DFT results

Q: What does DFT-r2SCAN give for S at the bcc Mo Σ13 (510)[001] symmetric tilt boundary (best interstitial site found, one segregated atom per 0.76 nm² of boundary plane) (remark: this method missed its lab check)?
A: The impurity segregation energy with respect to the substitutional position in bulk Mo (negative = attractive) is -2.97 eV.